[HSE06 hybrid DFT] extra S atom at the dangling bond of a C atom bound to three Si atoms near the interface of SiO2 on the (0001) and (000-1) faces of 4H-SiC, 0.9 Å inside 4H-SiC from interface 2, SiO2/4H-SiC on the (000-1) C face (remark: one site in one model; its depth differs with its charge): integrated spin density in charge state 0 = 1 Bohr magnetons, d(S–C), shortest bond of the S atom, q = 0 = 1.763 Å, net atomic charge on the S atom from IAO population analysis, charge state 0 = 0.08 e, largest atomic Hirshfeld spin population, on S, charge state 0 = 0.63 Bohr magnetons
[HSE06 hybrid DFT] interstitial O near the interface of Al2O3 on cation-terminated In0.5Ga0.5As(001), 6.0 Å into the In0.5Ga0.5As from interface 2, the lower cation-terminated (001) face of In0.5Ga0.5As against Al2O3, bonded to 1 As + 1 Ga + 1 In at charge +2, bonded to 2 Ga + 2 In at charge -2 (remark: one site in one model; its depth differs with its charge): integrated spin density in charge state -2 = 0.00 Bohr magnetons, d(O–Ga), shortest bond of the O atom, q = -2 = 1.953 Å, net atomic charge on the O atom from IAO population analysis, charge state -2 = -0.83 e